At the r2SCAN meta-GGA level, NbW2C3 (niobium tungsten carbide) (#189) shows a magnetization M of 0.00 Bohr magnetons per atom.
According to r2SCAN meta-GGA, Li2YSiN3 (#12) has a ΔH_f of -1.20 eV atom⁻¹.
According to r2SCAN meta-GGA, dolomite-type BaSn(BO3)2 has a shear modulus of elasticity of 43 GPa and an elastic modulus (E) of 114 GPa.
According to HSE06 hybrid DFT, Mg3Hg2Be5F20 (magnesium mercury beryllium fluoride) (#141) has a calculated min. direct gap of 6.80 eV.
At the r2SCAN+U level, Y3CuO6 (yttrium copper oxide) (#2) shows a shear modulus of elasticity of 68 GPa and an elastic modulus (E) of 178 GPa.
According to r2SCAN meta-GGA, SrAl2Si3S10 (#124) has a ρ of 2.20 g/cc, an E_compound − E_competing phases of 30 meV/atom and an E_coh per atom of 4.43 eV atom⁻¹.
According to r2SCAN meta-GGA, CsBa2LaGe4 (cesium barium lanthanum germanide) (#59) (remark: the magnetic order is undecided) has a magnetization M of 0.10 Bohr magnetons per atom.
At the r2SCAN+rVV10 level, Ti3Nb2WO14 (titanium niobium tungsten oxide) (#11) shows a volume of 12.3 Å3/atom.
At the r2SCAN meta-GGA level, BiTi3O6 (bismuth titanium oxide) (#2) shows a magnetization M of 0.00 Bohr magnetons per atom.
At the r2SCAN+U level, Y2NiCrO6 (yttrium nickel chromium oxide) (#14) shows a shear modulus of elasticity of 87 GPa and an elastic modulus (E) of 227 GPa.
According to r2SCAN meta-GGA, Er6MnAl5O18 (erbium manganese aluminum oxide) (#2) has an incompressibility of 214 GPa.
According to r2SCAN meta-GGA, BaAg3ZnTa3O12 (#148) has a ΔH_f of -2.14 eV atom⁻¹.